DFT results

r2SCAN run on SnSiO4 (P4122) finished: average volume per atom = 22 Å³/atom
r2SCAN run on tetragonal SrMg₂Ir₄Si₄ (I4̄2m, No. 121) finished: a = 6.992 Å, c = 8.059 Å, density = 8.576 g/cm3, mean nearest-neighbour distance = 2.463 Å, min. Si–1NN distance = 2.284 Å, largest Si–ligand distance in the first coordination shell = 2.440 Å
GFN1-xTB (tight binding) run on cubic Ge₅C₃ (P4̄3m, No. 215) finished: theoretical Vickers hardness (H_v, empirical model) = 10.29 GPa, longitudinal wave velocity of the polycrystalline aggregate = 6.250 km s⁻¹, polycrystalline transverse sound velocity = 3.548 km s⁻¹, Debye temperature derived from elastic moduli = 472.9 K
PBEsol run on tetragonal Sr₃CaZr₄O₁₂ (P4̄2m, No. 111) finished: calculated energy gap = 3.7 eV
HSE06 run on ScAl6BP8 (P3m1) finished: calculated minimum direct energy gap = 1.493 eV
HSE06 run on BaSrAl4O4Se4 (C222) finished: calculated energy gap = 3.8 eV
r2SCAN run on rhombohedral BaRa₂Al₃Si₃H₃ (R3, No. 146) finished: average volume per atom = 22 Å³/atom
SevenNet-0 (machine-learned potential) run on tetragonal Ca₂TlGaN₂ (P4mm, No. 99) finished: C44 = 22.82 GPa, Poisson's ratio (Voigt–Reuss–Hill average) = 0.302, longitudinal wave velocity of the polycrystalline aggregate = 3.830 km s⁻¹, polycrystalline transverse sound velocity = 2.041 km s⁻¹, Debye temperature derived from elastic moduli = 259.8 K